- monoclinic BaTlInAs<sub>2</sub> (C2/m): r2SCAN+rVV10 conduction-band effective mass at 7° from the c axis 0.36 m_0, electron effective mass along [010] 0.46 m_0, effective electron mass at 7° to the a* axis 1.7 m_0
- trigonal TlAgNpBr<sub>6</sub> (P-31c): r2SCAN+U magnetization M 0.33 μ_B/atom
- rhombohedral AgNO<sub>3</sub> (R-3c): DFT (r2SCAN) effective mass of electrons in the (001) plane 1.8 m_0, effective electron mass in the c direction 13 m_0
- orthorhombic Ca<sub>2</sub>MnB<sub>10</sub> (Pbam): DFT (r2SCAN) theoretical energy band gap 0.00 eV
- tetragonal YAu<sub>4</sub> (I4/m): DFT (r2SCAN) ε<sub>2</sub>^inter(0.5 eV) 14, ε<sub>2</sub>^inter(0.75 eV) 22, ε<sub>2</sub>^inter(1 eV) 38, ε<sub>2</sub>^inter(1.25 eV) 34, ε<sub>2</sub>^inter(1.5 eV) 29, ε<sub>2</sub>^inter(2 eV) 18
- C2H14F4O5SZr (P-1): r2SCAN+rVV10 hull distance 53 meV atom⁻¹, cohesion energy 4.13 eV atom⁻¹, volumetric mass density 2.14 g/cm^3
- monoclinic Li<sub>3</sub>Co<sub>3</sub>MnO<sub>8</sub> (C2/m): r2SCAN+U splitting between the top valence band and the next same-spin band 0.00 eV
- tetragonal HfZrMnRu (P4mm): DFT (r2SCAN) C<sub>abs</sub>/V of a small sphere in water (400–700 nm) 13 μm²/μm³, C<sub>abs</sub>/V of a small sphere in water (700–1350 nm) 6.0 μm²/μm³
- orthorhombic TaPt<sub>3</sub> (Pmmn): DFT (r2SCAN) elastic shear modulus 96.7 GPa, tensile modulus 261 GPa, Poisson's ratio ν 0.35, volumetric mass density 20.4 g/cm^3, modulus of hydrostatic compression 284 GPa, universal anisotropy index (5G_V/G<sub>R</sub> + K<sub>V</sub>/K<sub>R</sub> − 6) 0.71
- NiV9O15 (P-1): r2SCAN+U enthalpy of formation -2.40 eV atom⁻¹
- orthorhombic BaMg<sub>10</sub>Au<sub>2</sub> (Fmmm): DFT (r2SCAN) ħω_p 4.40 eV, RMS Fermi velocity 5.96 ×10⁵ m/s, ρ<sub>0λ</sub> product 16.7 ×10⁻¹⁶ Ω m², lowest free-carrier plasma energy 3.66 eV, maximum plasma energy ħω_p 4.86 eV, figure of merit ρλ along the optimal transport axis 14.6 ×10⁻¹⁶ Ω m²
- hexagonal YbNi<sub>2</sub>H<sub>6</sub> (P6/mmm): DFT (r2SCAN) ε<sub>2</sub>^inter(3 eV) 6.8, ε<sub>2</sub>^inter(5 eV) 4.6
- triclinic Cd<sub>2</sub>FeGeO<sub>4</sub> (P1): r2SCAN+U average volume per atom 13.7 Å^3/atom
- tetragonal AgMn<sub>2</sub>InTe<sub>4</sub> (I-42m): r2SCAN+rVV10 EFG V<sub>zz</sub> (In) -1.26 ×10²¹ V/m², EFG asymmetry parameter η at the In site 0.00, magnitude of C<sub>Q</sub>(In) 23.5 MHz, frequency of the uppermost In NQR line 3.92 MHz, EFG V<sub>zz</sub> (Te) 23.1 ×10²¹ V/m², EFG asymmetry parameter η at the Te site 0.04
- CdC2O4 (P21/c): DFT (r2SCAN) B/G 1.96, longitudinal speed of sound 4.71 km/s, transverse sound velocity 2.60 km/s, Debye velocity 2.89 km/s, θ<sub>Debye</sub> 378 K, minimum lattice thermal conductivity κ<sub>min</sub> 1.1 W/m·K
- monoclinic Rb<sub>2</sub>YBiO<sub>4</sub> (P2/m): DFT (r2SCAN) m<sub>e</sub>* 0.80 m_0